When Ni3Sb [P63/mmc, No. 194] is calculated with MACE-MPA-0 (machine-learned potential), the relative energy E_rel (reference: Pmmn structure) is 15.91 meV/atom.